| compound | case | functional | remark | result |
|---|---|---|---|---|
| Cl-Si(111) with one Si-Cl bond on each topmost Si atom | one impact of a neutral 50 eV Ar atom, incident along the normal, aimed at a point 0.1 Å from the highest Si atom, on a line that passes 0.10 Å from Cl 2.1 Å above the top and 0.10 Å from Si at the top, slab at 0 K | r2SCAN molecular dynamics | not checked against measurements; the slab is thin for this impact; one trajectory, not a mean | kinetic energy of the reflected Ar 1.21 eV; share of its energy that the reflected Ar keeps 2.4 %; exit angle of the reflected Ar (from the normal) 39 degrees; scattering angle of the reflected Ar (from its incident direction) 141 degrees |
| aminated monoclinic HfO2(001), with 3.8 bridging NH2 and 3.8 bridging OH per nm², after adding 3.8 HF per nm² | one impact of a neutral 25 eV Ar atom, incident along the normal, on a line that passes 0.12 Å from F 0.3 Å above the top and 1.94 Å from Hf 0.8 Å below the top, slab at 0 K | r2SCAN molecular dynamics | not checked against measurements; the total energy wasn't well conserved; one trajectory, not a mean | kinetic energy of the reflected Ar 1.53 eV; share of its energy that the reflected Ar keeps 6.1 % |
| pristine molybdenum (110) surface | one impact of a neutral 35 eV Ar atom, incident along the normal, aimed at a point 0.1 Å from the middle of the widest gap between the top atoms, on a line that passes 1.56 Å from Mo at the top and 1.72 Å from Mo at the top, slab at 0 K | r2SCAN molecular dynamics | one trajectory, not a mean | kinetic energy of the reflected Ar 4.32 eV; share of its energy that the reflected Ar keeps 12.3 %; exit angle of the reflected Ar (from the normal) 3 degrees; scattering angle of the reflected Ar (from its incident direction) 177 degrees |
| initially bare W(110), after adding 14.2 O per nm² | one impact of a neutral 15 eV Ar atom, incident along the normal, aimed at a point 0.1 Å from the highest atom, which is O, on a line that passes 0.11 Å from O 1.2 Å above the top and 1.60 Å from W at the top, slab at 0 K | r2SCAN molecular dynamics | not checked against measurements; one trajectory, not a mean | kinetic energy of the reflected Ar 4.05 eV; share of its energy that the reflected Ar keeps 27.0 %; exit angle of the reflected Ar (from the normal) 12 degrees; scattering angle of the reflected Ar (from its incident direction) 168 degrees |
| α-cristobalite SiO2(101) with 4.9 single silanols per nm², after adding 4.9 HCl per nm² | one impact of a neutral 25 eV Ar atom, incident along the normal, aimed at a point 0.1 Å from the highest Si atom, on a line that passes 1.42 Å from Cl 2.3 Å above the top and 0.07 Å from H 0.8 Å above the top, slab at 0 K | r2SCAN molecular dynamics | not checked against measurements; the total energy wasn't well conserved; one trajectory, not a mean | kinetic energy of the reflected Ar 0.46 eV; share of its energy that the reflected Ar keeps 1.8 %; kinetic energy of the HCl (loose before the impact) ejected from the front (the lower of its 2 distinct values) 1.90 eV; kinetic energy of the HCl (loose before the impact) ejected from the front (the higher of its 2 distinct values) 1.93 eV; rotational and vibrational kinetic energy of the HCl (loose before the impact) ejected from the front (as it comes clear, the lower of its 2 distinct values) 0.02 eV; rotational and vibrational kinetic energy of the HCl (loose before the impact) ejected from the front (as it comes clear, the higher of its 2 distinct values) 0.19 eV |
| reconstructed, unterminated β-Si₃N₄(0001) slab | one impact of a neutral 15 eV Ar atom, incident along the normal, aimed at a point 0.1 Å from the highest atom, which is N, on a line that passes 0.10 Å from N at the top and 1.47 Å from Si 0.6 Å below the top, slab at 0 K | r2SCAN molecular dynamics | not checked against measurements; one trajectory, not a mean | kinetic energy of the reflected Ar 4.51 eV; share of its energy that the reflected Ar keeps 30.1 %; exit angle of the reflected Ar (from the normal) 28 degrees; scattering angle of the reflected Ar (from its incident direction) 152 degrees |
| GaN(0001) partially Cl-terminated, 3 Cl to every 4 top-layer Ga | one impact of a neutral 50 eV Ar atom, incident along the normal, on a line that passes 1.42 Å from Cl 1.8 Å above the top and 0.16 Å from Ga 0.1 Å below the top, slab at 0 K | RPBE molecular dynamics | not checked against measurements; one trajectory, not a mean | kinetic energy of the reflected Ar 7.51 eV; share of its energy that the reflected Ar keeps 15.0 % |
| H-terminated Si₀.₅Ge₀.₅(100)-(2×1) (one H per dimer atom) | one impact of a neutral 25 eV Ar atom, incident along the normal, aimed at a point 0.1 Å from the highest Si atom, on a line that passes 0.50 Å from H 1.4 Å above the top and 0.10 Å from Si at the top, slab at 0 K | r2SCAN molecular dynamics | not checked against measurements; one trajectory, not a mean | kinetic energy of the reflected Ar 0.55 eV; share of its energy that the reflected Ar keeps 2.2 %; exit angle of the reflected Ar (from the normal) 20 degrees; scattering angle of the reflected Ar (from its incident direction) 160 degrees |